Relaxed structures from a DFT study of Mg at the coincidence interface of Ru(0001) with O-terminated α-quartz SiO2(0001)

They can include metastable forms and reference structures, such as a clean host or a free molecule. Learned potentials proposed many of the starting structures, and made any amorphous part.

A periodic cell (MgO48Ru90Si20), relaxed in r2SCAN with the first 25 atoms held:
159
Lattice="9.4652 2.342 0 -6.7608 7.0261 0 0.3336 -0.0335 25.4261" pbc="T T T"
Si 2.09 1.326 21.896
Si 6.592 3.058 21.914
Si 3.557 6.033 21.892
Si -1.089 5.077 21.99
O 6.552 4.449 22.728
O 3.452 4.636 22.679
O 1.813 2.608 22.83
O -4.709 7.048 22.891
O 6.249 1.89 23.028
O -1.665 6.231 23.013
O 3.222 7.204 22.991
O -0.812 3.856 23.058
Ru -3.401 7.061 24.588
Ru -0.599 7.055 24.646
Ru 7.449 2.318 24.739
Ru -0.624 2.4 24.715
Ru 2.076 2.408 24.726
Ru 4.856 2.367 24.683
Ru -1.95 4.682 24.677
Ru 0.694 4.678 24.705
Ru 3.458 4.68 24.659
Ru 6.185 4.686 24.655
Ru 2.101 7.044 24.679
Ru -5.979 7.071 24.673
Ru 4.692 7.06 24.674
Ru 1.762 0.838 1.285
Ru -2.321 3.182 1.302
Ru 0.4 3.178 1.32
Ru 3.113 3.183 1.302
Ru 5.806 3.205 1.315
Ru 8.521 3.179 1.296
Ru -3.662 5.542 1.263
Ru -0.963 5.546 1.284
Ru 1.751 5.522 1.279
Ru 4.461 5.529 1.28
Ru -2.303 7.864 1.279
Ru 0.397 7.866 1.327
Ru 3.084 7.875 1.309
Ru -0.956 2.41 3.441
Ru 1.759 2.412 3.444
Ru 4.448 2.41 3.425
Ru 7.165 2.422 3.445
Ru -2.319 4.759 3.417
Ru 0.405 4.761 3.42
Ru 3.102 4.756 3.43
Ru 5.796 4.762 3.432
Ru -6.362 7.106 3.43
Ru -3.653 7.098 3.424
Ru -0.96 7.099 3.432
Ru 1.748 7.088 3.433
Ru 4.458 7.096 3.422
Ru 1.757 0.855 5.57
Ru -2.312 3.202 5.564
Ru 0.4 3.199 5.566
Ru 3.104 3.201 5.567
Ru 5.804 3.198 5.574
Ru 8.513 3.196 5.583
Ru -3.661 5.547 5.565
Ru -0.959 5.545 5.566
Ru 1.75 5.538 5.582
Ru 4.456 5.547 5.566
Ru -2.31 7.883 5.585
Ru 0.392 7.881 5.567
Ru 3.103 7.88 5.575
Ru 0.415 0.091 7.695
Ru -0.954 2.427 7.69
Ru 1.753 2.418 7.705
Ru 4.454 2.422 7.708
Ru 7.146 2.425 7.711
Ru 5.805 4.747 7.707
Ru -2.302 4.771 7.704
Ru 0.388 4.764 7.691
Ru 3.114 4.764 7.699
Ru -3.653 7.114 7.729
Ru -0.971 7.109 7.715
Ru 1.74 7.116 7.698
Ru 4.461 7.099 7.708
Ru -2.315 3.199 9.806
Ru 0.429 3.173 9.8
Ru 3.073 3.2 9.822
Ru 8.511 3.217 9.811
Ru 1.769 5.55 9.795
Ru 4.473 5.52 9.846
Ru 0.372 7.885 9.835
Ru 3.102 7.865 9.787
Ru 1.795 0.895 9.862
Ru 5.797 3.178 9.889
Ru -3.667 5.559 9.853
Ru -0.977 5.575 9.851
Ru -2.324 7.888 9.928
Ru -0.898 2.436 11.82
Ru 0.459 4.754 11.768
Ru 3.063 4.788 11.849
Ru -6.394 7.058 11.782
Ru 1.722 7.137 11.823
Ru 4.413 7.125 11.84
Ru 4.301 2.508 11.924
Ru 7.245 2.464 11.882
Ru -2.317 4.676 11.856
Ru 5.881 4.8 11.897
Ru -0.832 7.025 12.012
Ru -3.699 6.986 12.055
O -2.188 7.79 13.429
O 8.893 2.144 13.594
Mg 1.539 2.687 13.65
O -2.967 3.585 13.599
O 1.474 4.615 13.649
O -4.57 5.67 13.702
O 0.453 6.996 13.667
O -0.48 2.408 13.853
O 3.477 2.929 13.899
Si -0.345 0.999 14.638
Si -3.755 4.585 14.612
Si 0.987 5.822 14.64
Si 4.419 1.871 14.665
O 1.238 1.246 15.132
O 5.816 2.538 15.12
O -2.672 5.349 15.54
O 2.2 6.433 15.502
O 4.768 6.052 15.598
O -0.068 5.147 15.65
O 3.675 1.285 15.981
O 8.278 3.006 15.96
Si 6.789 2.579 16.419
Si 2.144 1.173 16.501
Si -1.426 4.978 16.494
Si 3.412 5.976 16.459
O 3.155 4.464 16.971
O -1.547 3.467 17.052
O -0.013 8.136 17.071
O -4.898 6.808 17.208
O 1.734 2.388 17.481
O 6.382 3.693 17.514
O -1.406 5.991 17.746
O 3.454 6.903 17.775
Si -2.248 2.566 18.203
Si 2.374 3.712 18.174
Si -0.738 7.351 18.287
Si 3.936 8.293 18.425
O 4.842 1.205 18.916
O 1.244 4.648 18.858
O 6.126 5.773 19.001
O 2.65 9.011 19.072
O -1.108 2.028 19.211
O 3.375 3.307 19.352
O 0.389 7.049 19.395
O -4.352 5.765 19.514
Si 1.165 5.786 20.024
Si -0.415 0.855 20.085
Si 4.325 2.221 20.053
Si -3.553 4.52 20.169
O 2.629 6.179 20.562
O 0.975 1.346 20.722
O 5.554 3.028 20.689
O -2.109 4.919 20.76
O 3.54 1.383 21.178
O 8.053 2.74 21.267
O 0.353 5.332 21.337
O 5.058 6.288 21.383

A periodic cell (MgO48Ru90Si20), relaxed in r2SCAN with the first 25 atoms held:
159
Lattice="9.4652 2.342 0 -6.7608 7.0261 0 0.3336 -0.0335 25.4261" pbc="T T T"
Si 2.09 1.326 21.896
Si 6.592 3.058 21.914
Si 3.557 6.033 21.892
Si -1.089 5.077 21.99
O 6.552 4.449 22.728
O 3.452 4.636 22.679
O 1.813 2.608 22.83
O -4.709 7.048 22.891
O 6.249 1.89 23.028
O -1.665 6.231 23.013
O 3.222 7.204 22.991
O -0.812 3.856 23.058
Ru -3.401 7.061 24.588
Ru -0.599 7.055 24.646
Ru 7.449 2.318 24.739
Ru -0.624 2.4 24.715
Ru 2.076 2.408 24.726
Ru 4.856 2.367 24.683
Ru -1.95 4.682 24.677
Ru 0.694 4.678 24.705
Ru 3.458 4.68 24.659
Ru 6.185 4.686 24.655
Ru 2.101 7.044 24.679
Ru -5.979 7.071 24.673
Ru 4.692 7.06 24.674
Ru 1.767 0.825 1.29
Ru -2.316 3.171 1.298
Ru 0.406 3.167 1.326
Ru 3.119 3.173 1.305
Ru 5.811 3.196 1.313
Ru 8.525 3.169 1.298
Ru -3.658 5.529 1.264
Ru -0.957 5.533 1.288
Ru 1.755 5.511 1.279
Ru 4.465 5.517 1.278
Ru -2.297 7.851 1.28
Ru 0.404 7.855 1.329
Ru 3.092 7.864 1.311
Ru -0.947 2.384 3.446
Ru 1.772 2.386 3.435
Ru 4.461 2.387 3.429
Ru 7.176 2.398 3.445
Ru -2.308 4.731 3.418
Ru 0.416 4.734 3.427
Ru 3.116 4.728 3.438
Ru 5.807 4.737 3.449
Ru -6.351 7.078 3.439
Ru -3.644 7.07 3.433
Ru -0.946 7.072 3.433
Ru 1.762 7.063 3.434
Ru 4.471 7.068 3.427
Ru 1.773 0.813 5.58
Ru -2.292 3.158 5.571
Ru 0.419 3.157 5.575
Ru 3.126 3.161 5.59
Ru 5.822 3.159 5.584
Ru 8.531 3.153 5.588
Ru -3.645 5.497 5.583
Ru -0.936 5.497 5.568
Ru 1.77 5.498 5.571
Ru 4.472 5.5 5.577
Ru -2.291 7.841 5.572
Ru 0.416 7.839 5.565
Ru 3.122 7.84 5.581
Ru -0.939 2.366 7.703
Ru 1.776 2.358 7.71
Ru 4.484 2.368 7.719
Ru 7.174 2.367 7.71
Ru -2.28 4.702 7.705
Ru 0.419 4.703 7.701
Ru 3.143 4.714 7.725
Ru 5.822 4.703 7.732
Ru -6.325 7.049 7.717
Ru -3.637 7.046 7.713
Ru -0.935 7.048 7.689
Ru 4.482 7.035 7.721
Ru 1.777 7.053 7.702
Ru -2.303 3.11 9.832
Ru 0.422 3.118 9.819
Ru 8.547 3.139 9.831
Ru -0.918 5.487 9.833
Ru 1.795 5.476 9.834
Ru -2.285 7.791 9.844
Ru 0.398 7.798 9.818
Ru 3.142 7.799 9.836
Ru 1.808 0.78 9.864
Ru 3.146 3.153 9.861
Ru 5.832 3.167 9.891
Ru 4.499 5.45 9.914
Ru -3.63 5.479 9.873
Ru -2.267 4.622 11.842
Ru 0.455 4.632 11.815
Ru -6.372 6.983 11.839
Ru 1.721 7.026 11.845
Ru -0.947 2.337 11.873
Ru 1.728 2.346 11.861
Ru 4.478 2.294 11.87
Ru 7.288 2.32 11.858
Ru -0.907 6.995 11.916
Ru 4.487 7.073 11.931
Ru 3.017 4.662 11.963
Ru -3.624 7.023 11.995
O -3.427 3.834 13.414
O 1.552 4.397 13.624
O 0.433 6.779 13.614
O -2.243 8.072 13.593
O 2.126 9.118 13.622
O 4.262 3.622 13.698
Mg 6.179 4.278 13.741
O -4.568 6.033 13.774
O -1.32 2.193 13.986
Si 4.452 2.286 14.641
Si -3.806 4.891 14.62
Si 1.051 5.633 14.586
Si -0.445 0.996 14.655
O 1.052 1.488 15.051
O 5.927 2.765 15.24
O -2.512 5.415 15.42
O 2.266 6.327 15.389
O 0.038 5.032 15.69
O 4.841 6.278 15.652
O 3.496 1.882 15.859
O 8.389 2.831 16.069
Si 1.994 1.511 16.369
Si -1.362 4.955 16.467
Si 3.445 6.115 16.456
Si 6.891 2.548 16.558
O -1.612 3.449 17.002
O 3.317 4.65 17.122
O -0.094 8.075 17.056
O -4.814 7.13 17.161
O 1.588 2.679 17.407
O 3.397 7.207 17.627
O 6.51 3.632 17.685
O -1.395 5.94 17.75
Si 2.381 3.853 18.186
Si -2.236 2.632 18.257
Si -5.493 6.201 18.317
Si -0.799 7.329 18.309
O 1.259 4.805 18.845
O 4.771 1.206 18.884
O 6.091 5.859 18.959
O 2.661 9.22 18.976
O -1.094 2.23 19.325
O 3.304 3.291 19.37
O -4.359 5.863 19.433
O 0.312 7.125 19.459
Si 4.294 2.222 20.047
Si -0.421 0.967 20.086
Si -3.583 4.613 20.13
Si 1.144 5.876 20.053
O 2.609 6.25 20.584
O 0.976 1.386 20.738
O 5.535 3.013 20.692
O -2.134 4.972 20.759
O 3.54 1.369 21.182
O 8.044 2.765 21.232
O 0.352 5.337 21.343
O 5.034 6.341 21.334

A periodic cell (MgO48Ru90Si20), relaxed in r2SCAN with the first 25 atoms held:
159
Lattice="9.4652 2.342 0 -6.7608 7.0261 0 0.3336 -0.0335 25.4261" pbc="T T T"
Si 2.09 1.326 21.896
Si 6.592 3.058 21.914
Si 3.557 6.033 21.892
Si -1.089 5.077 21.99
O 6.552 4.449 22.728
O 3.452 4.636 22.679
O 1.813 2.608 22.83
O -4.709 7.048 22.891
O 6.249 1.89 23.028
O -1.665 6.231 23.013
O 3.222 7.204 22.991
O -0.812 3.856 23.058
Ru -3.401 7.061 24.588
Ru -0.599 7.055 24.646
Ru 7.449 2.318 24.739
Ru -0.624 2.4 24.715
Ru 2.076 2.408 24.726
Ru 4.856 2.367 24.683
Ru -1.95 4.682 24.677
Ru 0.694 4.678 24.705
Ru 3.458 4.68 24.659
Ru 6.185 4.686 24.655
Ru 2.101 7.044 24.679
Ru -5.979 7.071 24.673
Ru 4.692 7.06 24.674
Ru 1.766 0.839 1.289
Ru -2.315 3.184 1.3
Ru 0.403 3.182 1.323
Ru 3.119 3.185 1.303
Ru 5.81 3.209 1.315
Ru 8.525 3.18 1.294
Ru -3.658 5.544 1.263
Ru -0.957 5.547 1.285
Ru 1.755 5.526 1.275
Ru 4.463 5.531 1.278
Ru -2.298 7.864 1.278
Ru 0.403 7.867 1.324
Ru 3.09 7.878 1.302
Ru -0.948 2.414 3.444
Ru 1.767 2.417 3.429
Ru 4.462 2.417 3.429
Ru 7.176 2.426 3.437
Ru -2.308 4.764 3.417
Ru 0.412 4.769 3.419
Ru 3.114 4.763 3.428
Ru 5.803 4.771 3.429
Ru -6.354 7.109 3.431
Ru -3.642 7.103 3.422
Ru -0.947 7.103 3.427
Ru 1.76 7.096 3.446
Ru 4.465 7.099 3.419
Ru 1.773 0.865 5.571
Ru -2.293 3.21 5.564
Ru 0.414 3.209 5.564
Ru 3.124 3.21 5.559
Ru 5.818 3.211 5.575
Ru 8.529 3.204 5.58
Ru -3.644 5.552 5.563
Ru -0.939 5.554 5.574
Ru 1.768 5.55 5.567
Ru 4.471 5.556 5.584
Ru -2.289 7.892 5.559
Ru 0.412 7.891 5.567
Ru 3.12 7.892 5.572
Ru 0.432 0.094 7.702
Ru -0.934 2.439 7.696
Ru 1.772 2.433 7.689
Ru 4.488 2.44 7.712
Ru 7.177 2.43 7.7
Ru -2.281 4.779 7.701
Ru 0.411 4.785 7.688
Ru 3.125 4.78 7.701
Ru 5.825 4.77 7.708
Ru -3.62 7.119 7.705
Ru -0.925 7.128 7.711
Ru 1.767 7.129 7.715
Ru 4.471 7.122 7.701
Ru 1.831 0.866 9.833
Ru -2.282 3.217 9.815
Ru 0.417 3.206 9.801
Ru 3.137 3.218 9.824
Ru 8.534 3.233 9.805
Ru -3.619 5.574 9.822
Ru 1.791 5.602 9.807
Ru 3.093 7.887 9.817
Ru 5.823 3.204 9.87
Ru -0.941 5.593 9.856
Ru 4.469 5.567 9.851
Ru -2.25 7.914 9.863
Ru 0.457 7.862 9.881
Ru 0.399 0.13 11.782
Ru 1.753 2.433 11.83
Ru 0.467 4.774 11.772
Ru 4.471 7.198 11.841
Ru -0.898 2.48 11.861
Ru 7.27 2.484 11.863
Ru 4.429 2.561 11.948
Ru -2.348 4.713 11.88
Ru 3.053 4.788 11.864
Ru 5.859 4.825 11.871
Ru -3.532 7.114 11.887
Ru -0.808 7.067 12.014
O -2.201 7.903 13.457
O 8.849 2.278 13.614
O -3.093 3.589 13.576
O 1.445 4.471 13.57
O 3.772 3.232 13.793
O 0.505 6.891 13.751
Mg 2.469 7.462 13.806
O -0.813 2.495 13.857
O 4.424 7.62 13.959
Si 0.891 5.573 14.614
Si -0.388 1.187 14.655
Si 4.412 2.034 14.657
Si -3.887 4.419 14.71
O 1.158 1.318 15.112
O 5.857 2.53 15.176
O 2.239 6.211 15.398
O -2.778 5.287 15.525
O -0.138 5.003 15.678
O 4.831 5.794 15.784
O 3.584 1.473 15.93
O 8.287 3.031 15.984
Si 2.062 1.231 16.442
Si 6.82 2.559 16.463
Si -1.528 4.937 16.494
Si 3.401 5.84 16.516
O -1.658 3.448 17.087
O 3.057 4.394 17.083
O -4.884 6.818 17.134
O 0.044 8.097 17.082
O 1.622 2.329 17.553
O 6.383 3.615 17.604
O -1.452 6.003 17.697
O 3.373 6.938 17.689
Si 2.273 3.623 18.266
Si 7.178 4.868 18.257
Si -0.74 7.33 18.274
Si 3.936 8.309 18.349
O 4.855 1.203 18.91
O 1.165 4.58 18.946
O 2.668 9.028 19.04
O 6.079 5.706 19.069
O -1.103 2.043 19.24
O 3.309 3.241 19.418
O -4.351 5.73 19.433
O 0.369 7.006 19.394
Si -0.409 0.848 20.079
Si 4.323 2.185 20.07
Si 1.154 5.77 20.055
Si -3.56 4.524 20.17
O 2.637 6.158 20.549
O 0.978 1.338 20.724
O 5.538 3.019 20.701
O -2.1 4.926 20.743
O 3.552 1.333 21.196
O 8.048 2.725 21.254
O 0.367 5.369 21.396
O 5.057 6.348 21.412

A periodic cell (MgO48Ru90Si20), relaxed in r2SCAN with the first 25 atoms held:
159
Lattice="9.4652 2.342 0 -6.7608 7.0261 0 0.3336 -0.0335 25.4261" pbc="T T T"
Si 2.09 1.326 21.896
Si 6.592 3.058 21.914
Si 3.557 6.033 21.892
Si -1.089 5.077 21.99
O 6.552 4.449 22.728
O 3.452 4.636 22.679
O 1.813 2.608 22.83
O -4.709 7.048 22.891
O 6.249 1.89 23.028
O -1.665 6.231 23.013
O 3.222 7.204 22.991
O -0.812 3.856 23.058
Ru -3.401 7.061 24.588
Ru -0.599 7.055 24.646
Ru 7.449 2.318 24.739
Ru -0.624 2.4 24.715
Ru 2.076 2.408 24.726
Ru 4.856 2.367 24.683
Ru -1.95 4.682 24.677
Ru 0.694 4.678 24.705
Ru 3.458 4.68 24.659
Ru 6.185 4.686 24.655
Ru 2.101 7.044 24.679
Ru -5.979 7.071 24.673
Ru 4.692 7.06 24.674
Ru 1.753 0.819 1.29
Ru -2.328 3.164 1.303
Ru 0.391 3.161 1.321
Ru 3.105 3.166 1.304
Ru 5.796 3.187 1.317
Ru 8.512 3.163 1.296
Ru -3.673 5.523 1.263
Ru -0.971 5.524 1.282
Ru 1.742 5.505 1.275
Ru 4.451 5.51 1.278
Ru -2.311 7.845 1.277
Ru 0.388 7.847 1.327
Ru 3.076 7.856 1.311
Ru -0.982 2.371 3.443
Ru 1.738 2.372 3.428
Ru 4.426 2.37 3.433
Ru 7.141 2.377 3.446
Ru -2.338 4.716 3.416
Ru 0.382 4.718 3.44
Ru 3.08 4.712 3.432
Ru 5.774 4.724 3.433
Ru 1.725 7.044 3.429
Ru -6.385 7.063 3.436
Ru -3.676 7.056 3.425
Ru -0.976 7.055 3.425
Ru 4.437 7.05 3.426
Ru 1.72 0.789 5.57
Ru -2.345 3.131 5.59
Ru 0.362 3.135 5.571
Ru 3.065 3.133 5.588
Ru 5.764 3.131 5.58
Ru 8.475 3.129 5.569
Ru -3.697 5.474 5.559
Ru -0.99 5.469 5.561
Ru 1.713 5.468 5.575
Ru 4.416 5.473 5.569
Ru -2.341 7.814 5.568
Ru 0.36 7.808 5.58
Ru 3.07 7.812 5.57
Ru -1.001 2.338 7.704
Ru 1.693 2.333 7.707
Ru 4.397 2.323 7.721
Ru 7.102 2.327 7.696
Ru -2.347 4.675 7.706
Ru 0.341 4.675 7.727
Ru 3.048 4.676 7.723
Ru 5.743 4.669 7.714
Ru -6.402 7.016 7.693
Ru -3.71 7.014 7.695
Ru -1.004 7.001 7.696
Ru 1.702 7.009 7.696
Ru 4.412 6.998 7.705
Ru 1.698 0.746 9.841
Ru -2.383 3.069 9.838
Ru 0.325 3.132 9.845
Ru 5.731 3.091 9.844
Ru 8.453 3.074 9.787
Ru -3.716 5.45 9.825
Ru -2.376 7.757 9.839
Ru 0.326 7.762 9.824
Ru 3.073 7.751 9.794
Ru 3.034 3.117 9.878
Ru -0.974 5.437 9.881
Ru 1.675 5.404 9.868
Ru 4.37 5.426 9.88
Ru -1.007 2.24 11.828
Ru 7.13 2.331 11.83
Ru -2.365 4.566 11.833
Ru -6.488 6.915 11.8
Ru 1.673 6.99 11.818
Ru 1.638 2.3 11.851
Ru 4.41 2.262 11.892
Ru 5.649 4.609 11.895
Ru -3.755 6.929 11.907
Ru 4.446 7.048 11.886
Ru -0.996 7.064 11.947
Ru 2.926 4.627 12.002
O 4.364 3.621 13.618
O 0.525 6.838 13.553
O -2.142 8.083 13.597
O -4.416 5.818 13.673
O 2.497 8.949 13.712
O 1.508 4.444 13.761
O -0.786 2.081 13.912
O -2.331 4.278 13.858
Mg -0.43 3.914 13.988
Si 4.716 2.353 14.608
Si 1.168 5.798 14.605
Si -0.092 0.841 14.687
Si -3.544 4.932 14.703
O 1.406 1.338 15.105
O 6.222 2.616 15.121
O 4.961 6.168 15.425
O -0.131 5.25 15.53
O 2.318 6.399 15.52
O 3.778 2.055 15.89
O -2.749 5.726 15.892
O 8.633 2.874 16.096
Si 2.277 1.718 16.413
Si 3.672 6.263 16.4
Si 7.091 2.621 16.48
Si -1.386 5.211 16.608
O -1.491 3.655 17.04
O 1.741 3.07 17.132
O 0.153 8.216 17.187
O 3.54 4.961 17.336
O 3.798 7.575 17.299
O 2.201 0.561 17.529
O 6.612 3.787 17.485
O -1.177 6.112 17.899
Si -2.16 2.719 18.197
Si 2.464 4.084 18.169
Si -5.311 6.401 18.335
Si -0.65 7.544 18.408
O 1.278 4.985 18.802
O 4.859 1.397 18.861
O 6.142 5.886 18.936
O 2.734 9.199 18.978
O -1.042 2.224 19.253
O 3.225 3.342 19.373
O -4.294 5.892 19.49
O 0.356 7.297 19.641
Si 4.263 2.313 20.049
Si -0.412 0.96 20.055
Si -3.565 4.601 20.138
Si 1.144 5.962 20.088
O 2.628 6.273 20.59
O 5.479 3.099 20.741
O 0.954 1.391 20.762
O -2.117 4.943 20.766
O 3.521 1.388 21.14
O 8.013 2.773 21.173
O 0.356 5.336 21.34
O 5.039 6.315 21.324

A periodic cell (MgO48Ru90Si20), relaxed in r2SCAN with the first 25 atoms held:
159
Lattice="9.4652 2.342 0 -6.7608 7.0261 0 0.3336 -0.0335 25.4261" pbc="T T T"
Si 2.09 1.326 21.896
Si 6.592 3.058 21.914
Si 3.557 6.033 21.892
Si -1.089 5.077 21.99
O 6.552 4.449 22.728
O 3.452 4.636 22.679
O 1.813 2.608 22.83
O -4.709 7.048 22.891
O 6.249 1.89 23.028
O -1.665 6.231 23.013
O 3.222 7.204 22.991
O -0.812 3.856 23.058
Ru -3.401 7.061 24.588
Ru -0.599 7.055 24.646
Ru 7.449 2.318 24.739
Ru -0.624 2.4 24.715
Ru 2.076 2.408 24.726
Ru 4.856 2.367 24.683
Ru -1.95 4.682 24.677
Ru 0.694 4.678 24.705
Ru 3.458 4.68 24.659
Ru 6.185 4.686 24.655
Ru 2.101 7.044 24.679
Ru -5.979 7.071 24.673
Ru 4.692 7.06 24.674
Ru 1.76 0.836 1.284
Ru -2.322 3.181 1.301
Ru 0.398 3.179 1.323
Ru 3.112 3.182 1.305
Ru 5.803 3.205 1.318
Ru 8.518 3.179 1.296
Ru -3.664 5.543 1.261
Ru -0.966 5.544 1.286
Ru 1.749 5.522 1.279
Ru 4.458 5.528 1.279
Ru -2.306 7.86 1.275
Ru 0.396 7.866 1.326
Ru 3.084 7.874 1.31
Ru -0.963 2.411 3.445
Ru 1.755 2.409 3.428
Ru 4.443 2.409 3.428
Ru 7.16 2.418 3.443
Ru -2.324 4.757 3.413
Ru 0.398 4.76 3.426
Ru 3.098 4.752 3.436
Ru 5.789 4.763 3.433
Ru -6.365 7.102 3.432
Ru -3.659 7.097 3.441
Ru -0.964 7.096 3.427
Ru 1.743 7.088 3.433
Ru 4.452 7.094 3.421
Ru 1.746 0.854 5.573
Ru -2.319 3.2 5.562
Ru 0.389 3.199 5.57
Ru 3.095 3.198 5.585
Ru 5.795 3.2 5.576
Ru 8.503 3.195 5.567
Ru -3.669 5.541 5.565
Ru -0.969 5.542 5.579
Ru 1.742 5.537 5.574
Ru 4.444 5.541 5.567
Ru -2.316 7.88 5.571
Ru 0.387 7.879 5.563
Ru 3.096 7.88 5.589
Ru 0.396 0.084 7.699
Ru -0.974 2.425 7.7
Ru 1.741 2.414 7.699
Ru 4.447 2.412 7.715
Ru 7.142 2.421 7.705
Ru -2.318 4.767 7.703
Ru 0.375 4.77 7.702
Ru 3.101 4.763 7.717
Ru 5.787 4.752 7.717
Ru -3.665 7.105 7.724
Ru -0.98 7.113 7.711
Ru 1.734 7.113 7.706
Ru 4.451 7.103 7.698
Ru 1.789 0.853 9.843
Ru -2.336 3.187 9.828
Ru 0.358 3.2 9.796
Ru 8.486 3.227 9.8
Ru 1.754 5.55 9.814
Ru 0.366 7.883 9.838
Ru 3.102 7.875 9.812
Ru 3.107 3.207 9.854
Ru 5.783 3.18 9.88
Ru 4.439 5.536 9.854
Ru -3.668 5.58 9.851
Ru -0.992 5.578 9.858
Ru -2.348 7.866 9.886
Ru 0.327 0.059 11.784
Ru 1.699 2.479 11.832
Ru 0.421 4.737 11.794
Ru 1.67 7.118 11.837
Ru -0.928 2.438 11.87
Ru 7.241 2.441 11.88
Ru 4.418 2.523 11.941
Ru -2.335 4.682 11.861
Ru 3.031 4.769 11.899
Ru 5.794 4.8 11.904
Ru 4.459 7.183 11.863
Ru -0.884 7.081 11.99
Mg -4.155 7.29 13.445
O -2.283 7.98 13.529
O 8.955 2.177 13.61
O -2.981 3.523 13.565
O 1.57 4.481 13.553
O 0.53 6.893 13.647
O 4.112 3.426 13.803
O -0.611 2.44 13.868
O -4.638 5.482 13.891
Si -0.223 1.079 14.606
Si 1.136 5.692 14.573
Si 4.631 2.178 14.672
Si -3.673 4.457 14.689
O 1.419 1.149 14.993
O 6.128 2.488 15.156
O 2.414 6.279 15.363
O -2.531 5.327 15.453
O 0.09 5.12 15.654
O 4.992 5.92 15.776
O 3.73 1.689 15.938
O 8.539 3.053 16.02
Si 2.21 1.394 16.429
Si 7.052 2.609 16.478
Si -1.294 5.023 16.461
Si 3.542 6.005 16.477
O -1.461 3.555 17.099
O 3.284 4.597 17.198
O 0.222 8.197 17.189
O 1.638 2.617 17.307
O -4.674 7.083 17.292
O 6.543 3.733 17.516
O -1.321 6.113 17.646
O 3.512 7.167 17.585
Si -2.191 2.652 18.223
Si 2.333 3.784 18.204
Si -0.665 7.429 18.299
Si -5.444 6.134 18.361
O 4.882 1.284 18.873
O 1.196 4.714 18.875
O 6.119 5.827 18.971
O 2.693 9.149 18.99
O -1.089 2.155 19.294
O 3.227 3.206 19.399
O -4.353 5.813 19.512
O 0.345 7.09 19.505
Si -0.416 0.913 20.077
Si 4.301 2.211 20.059
Si 1.149 5.819 20.067
Si -3.562 4.558 20.157
O 2.633 6.187 20.56
O 0.966 1.365 20.746
O 5.501 3.05 20.722
O -2.107 4.936 20.754
O 3.546 1.331 21.178
O 8.031 2.734 21.22
O 0.372 5.327 21.383
O 5.054 6.306 21.368
